First-principles data

| Crystal | Symmetry | Functional | Result |
|---|---|---|---|
| InAl2GaO6 | R3 | MACE-MPA-0+D3(BJ) (machine-learned potential) | single-crystal elastic constant C44 97.16 GPa; maximum phonon frequency at Γ (simulation cell) 692.9 cm-1; InGa<sub>3</sub>O<sub>6</sub>–InAl<sub>3</sub>O<sub>6</sub> mixing energy (R3 endmembers as reference) -0.595 meV per atom; Hill-averaged Poisson ratio 0.279; isotropic aggregate V<sub>P</sub> 7.743 km s⁻¹; transverse acoustic velocity v<sub>T</sub> in polycrystalline form 4.285 km s⁻¹ |
| IrCuAl<sub>3</sub> | P3m1, No. 156 | SevenNet-l3i5 (machine-learned potential) | single-crystal elastic constant C44 37.62 GPa; Hill-averaged Poisson ratio 0.354; isotropic aggregate V<sub>P</sub> 5.322 km s⁻¹; transverse acoustic velocity v<sub>T</sub> in polycrystalline form 2.530 km s⁻¹; elastic-constant Debye temperature T<sub>D</sub> 340.2 K |
| InGa<sub>4</sub>As<sub>5</sub> | R3m, No. 160 | MACE-MPA-0 (machine-learned potential) | single-crystal elastic constant C44 23.47 GPa |
| HfZrGe<sub>2</sub>O<sub>8</sub> | I-4, No. 82 | MACE-MPA-0 (machine-learned potential) | single-crystal elastic constant C44 72.73 GPa; Hill-averaged Poisson ratio 0.312; isotropic aggregate V<sub>P</sub> 6.869 km s⁻¹; transverse acoustic velocity v<sub>T</sub> in polycrystalline form 3.591 km s⁻¹; elastic-constant Debye temperature T<sub>D</sub> 542.6 K |